Computed values

Rb2NaRhBr6, (10-10) thin film, around 13 Å in thickness, indices relative to the ordered structure's axes, outermost Rb exchanged for Tl / r2SCAN / electron affinity χ: 4.4 eV
(11-20)-oriented Ba2SeTe surface in R-3m, no. 166, film 14.3 angstroms in thickness / PBEsol+D3 / electron affinity χ: 1.8 eV
(010)-oriented CaBiS2Br surface in C2/m, no. 12, film 4.0 angstroms in thickness / HSE06 / electron affinity χ: 3.4 eV
PbSn4SeTe4 in I4/mmm, (100) surface, 4.4 Å film / PBEsol / electron affinity χ: 3.7 eV
Sn2Ge2S3Se5 in Pm, no. 6, 2D sheet, 1L / MVS (remark: doubtful) / electron affinity χ: 5.6 eV
(010)-oriented ZnInNO surface in Pmc21, no. 26, film 11.6 angstroms in thickness / r²SCAN+D4 / electron affinity χ: 5.2 eV
MgCd2STe2 in Cm, (010) surface, 8.8 Å film / HISS+SOC / electron affinity χ: 3.4 eV
HfZr3S8 in P2/m, no. 10, 2D sheet, 2L / rev-vdW-DF2 / electron affinity χ: 5.5 eV
(010)-oriented AgGaSTe surface in Cc, no. 9, film 12.7 angstroms in thickness / r2SCAN / electron affinity χ: 3.9 eV
(001)-oriented PrAsO4 surface in I41/a, no. 88, film 5.7 angstroms in thickness / r2SCAN (remark: doubtful: the cell isn't fully relaxed) / electron affinity χ: 4.9 eV
NaCNS in Pnma, (010) surface, 10.0 Å film / HSE12s / electron affinity χ: 1.4 eV
VPt2SSe5, 2D sheet / HSE06 (remark: doubtful) / electron affinity χ: 4.8 eV
(110)-oriented Sr2PtH6 surface in Cmce, no. 64, film 10.3 angstroms in thickness / vdW-DF2 / electron affinity χ: 2.4 eV
(001)-oriented TlI3 surface in Pnma, no. 62, film 19.1 angstroms in thickness / HSE12 / electron affinity χ: 4.0 eV
ZrHgS2 in R-3m, (11-20) surface, 3.6 Å film / r2SCAN / electron affinity χ: 4.7 eV
(010)-oriented InGa3PAs3 surface in P1, no. 1, film 4.0 angstroms in thickness / r2SCAN / electron affinity χ: 3.5 eV
Ga6Te4SeS in Cm, no. 8, 2D sheet, 1L / rVV10 (remark: doubtful) / electron affinity χ: 4.1 eV
(11-20)-oriented YAgOSe surface in R-3m, no. 166, film 9.9 angstroms in thickness / LDA / electron affinity χ: 4.2 eV
(010)-oriented PbHfO3 surface in P21/m, no. 11, film 8.6 angstroms in thickness / PBEsol / electron affinity χ: 2.4 eV
(010)-oriented M'-GdTaO4 surface, film 10.9 angstroms in thickness / PBEsol / electron affinity χ: 4.1 eV
SnS in Cmc21, no. 36, 2D sheet, 3L / r2SCAN / electron affinity χ: 3.3 eV [lab value: SnS (Pnma): electron affinity = 3.65 eV (single crystal, 300 K, XPS and IPES)]
FrLi2As, (010) thin film, around 14 Å in thickness, indices relative to the ordered structure's axes, outermost Li exchanged for In / HSEsol / electron affinity χ: 3.1 eV
(001)-oriented perovskite CaPbO3 surface, film 8.5 angstroms in thickness / PBEsol / electron affinity χ: 5.4 eV
(110)-oriented KAuC2 surface in P4/mmm, no. 123, film 12.0 angstroms in thickness / HSE12 / electron affinity χ: 2.6 eV